Calculated properties

DFT-PBE gives TiRh2CuAl8 in Cmmm a largest Rh–ligand distance in the first coordination shell of 2.731 angstrom.

DFT-PBEsol gives RuRhCo2Al4 in Pmm2 (+0.8% uniaxial deformation along [010]) a largest Rh–ligand distance in the first coordination shell of 2.976 angstrom and a strain averaged over the two transverse directions of -0.191 %.